r²SCAN run on Ag₄(SO₄)Te (space group P2₁3) (remark: signs depend on the cell's orientation) finished: piezoelectric matrix element d14 (strain-charge form) = -2.8 pC/N
r²SCAN run on MgZn₇O₈ (space group P3m1) finished: refractive index n_⊥ for polarisation normal to c = 2.010, refractive index n_c (E ∥ c) = 2.023
r²SCAN run on DyAsSe (space group Pnma), at 300 K finished: median heat-carrier speed in the most thermally conductive direction = 1.6 km s⁻¹, median τ of heat-carrying phonons along the κ_max direction = 9.7 ps
r²SCAN+rVV10 and r²SCAN run on BaTeS₃ (space group Pna2₁) finished: maximum longitudinal piezoelectric stress coefficient = 0.29 C m⁻², piezoelectric coefficient d_33 maximized over crystal orientation = 6.7 pC/N, max. shear d coefficient = 15.2 pC/N, absolute value of the hydrostatic piezoelectric charge coefficient = 3.9 pC/N, largest longitudinal open-circuit electric field per unit uniaxial stress = 59.0 mV m/N, max. thickness-mode k² = 1.5 %